First-principles data

At the transition-state theory on optB88-vdW//r2SCAN+rVV10 level, HfI4 adsorbed on a full inhibitor layer of bis(dimethylamino)dimethylsilane (bound by SiMe2(NMe2)2 + H* → SiC4H12N* + C2H7N; 2.1 per nm²), less one molecule per cell, on amorphous SiO2 film surface with an areal OH density of 4.1/nm² (1.45 nm² surface unit cell, gas-phase pressure of 10 Pa) (remark: not checked against measurements; one patch of a glass that a learned potential made; the reference layer relaxed to a lower form; the slab has a lower form; with estimated vibrations) shows a log10 of the equilibrium fractional coverage by the intact molecule, ignoring reactions (250 °C) of -6.4.

At the transition-state theory on optB88-vdW//r2SCAN+rVV10 level, tricarbonyl(trimethylenemethane)ruthenium adsorbed on a full inhibitor layer of acetic acid (bound by AcOH + OH* → C2H3O2* + H2O; 6.7 per nm²), less one molecule per cell, on amorphous HfO2 film surface with an areal OH density of 6.7/nm² (1.19 nm² surface unit cell, gas-phase pressure of 10 Pa) (remark: not checked against measurements; one patch of a glass that a learned potential made; with estimated vibrations) shows a log10 of the equilibrium fractional coverage by the intact molecule, ignoring reactions (250 °C) of -7.8.

According to transition-state theory on optB88-vdW//r2SCAN+rVV10, HfCl4 adsorbed on a full inhibitor layer of benzenethiol (bound by PhSH + NH2* → C6H5S* + NH3; 3.4 per nm²) on amorphous Si3N4 film surface with NH2 and NH site densities of 4.3 and 4.3 nm⁻², respectively (1.16 nm² surface unit cell, gas-phase pressure of 10 Pa) (remark: not checked against measurements; one patch of a glass that a learned potential made; the slab has a lower form; with estimated vibrations) has a log10 of the equilibrium fractional coverage by the intact molecule, ignoring reactions (250 °C) of -7.8.

According to transition-state theory on r2SCAN+rVV10, tetrakis(dimethylamido)hafnium adsorbed on a full inhibitor layer of ethanethiol (bound by EtSH → C2H5S* + ½ H2; 6.1 per nm²) on clean tungsten (110) surface (1.48 nm² surface unit cell, gas-phase pressure of 10 Pa) (remark: not checked against measurements; with estimated vibrations) has a log10 of the equilibrium fractional coverage by the intact molecule, ignoring reactions (250 °C) of -10.8.

According to transition-state theory on optB88-vdW//r2SCAN+rVV10, (1-ethyl-1,4-cyclohexadiene)(ethylbenzene)ruthenium adsorbed on a full inhibitor layer of acetic acid (bound by AcOH → C2H3O2* + ½ H2; 5.6 per nm²), less one molecule per cell, on pristine (100) surface of TiN (1.78 nm² surface unit cell, gas-phase pressure of 10 Pa) (remark: not checked against measurements; with estimated vibrations) has a log10 of the equilibrium fractional coverage by the intact molecule, ignoring reactions (250 °C) of -3.2.

According to transition-state theory on rev-vdW-DF2//r2SCAN+rVV10, MoO2Cl2 adsorbed on a full inhibitor layer of tris(dimethylamino)(methyl)silane (bound by SiMe(NMe2)3 + H* → SiC5H15N2* + C2H7N; 1.8 per nm²) on amorphous Al2O3 film surface with an areal OH density of 7.2/nm² (1.11 nm² surface unit cell, gas-phase pressure of 10 Pa) (remark: not checked against measurements; one patch of a glass that a learned potential made; the slab has a lower form; with estimated vibrations) has a log10 of the equilibrium fractional coverage by the intact molecule, ignoring reactions (400 °C) of -6.5.

According to transition-state theory on optB88-vdW//r2SCAN+rVV10, MoCl5 adsorbed on a full inhibitor layer of pivalic acid (bound by tBuCOOH → C5H9O* + O* + ½ H2; 2.6 per nm²) on clean molybdenum (110) surface (1.54 nm² surface unit cell, gas-phase pressure of 10 Pa) (remark: not checked against measurements; it binds more strongly between the inhibitors; the adsorbed precursor is ionized, so this holds only at about one per cell; with estimated vibrations) has a log10 of the equilibrium fractional coverage by the intact molecule, ignoring reactions (400 °C) of -6.4.

According to transition-state theory on r2SCAN+rVV10, (cyclopentadienyl)tris(dimethylamido)hafnium adsorbed on a full inhibitor layer of methanesulfonic acid (bound by MeSO3H → CH3SO3* + ½ H2; 5.7 per nm²) on bare Ru(0001) (1.57 nm² cell, gas at 10 Pa) (remark: not checked against measurements; with estimated vibrations) has a log10 of the equilibrium fractional coverage by the intact molecule, ignoring reactions (250 °C) of -8.7.

According to transition-state theory on optB88-vdW//r2SCAN+rVV10, bis(dimethylamino)dimethylsilane adsorbed on clean copper (111) surface (0.88 nm² surface unit cell, gas-phase pressure of 10 Pa) (remark: not checked against measurements) has a log10 of the equilibrium fractional coverage by the intact molecule, ignoring reactions (250 °C) of -7.2.

According to transition-state theory on rev-vdW-DF2//r2SCAN+rVV10, MoCl5 adsorbed on a full inhibitor layer of butylphosphonic acid (bound by BuPO3H2 + OH* → PC4H10O3* + H2O; 3.4 per nm²) on amorphous TiO2 film surface with an areal OH density of 4.1/nm² (1.46 nm² surface unit cell, gas-phase pressure of 10 Pa) (remark: not checked against measurements; one patch of a glass that a learned potential made; with estimated vibrations) has a log10 of the equilibrium fractional coverage by the intact molecule, ignoring reactions (400 °C) of -8.4.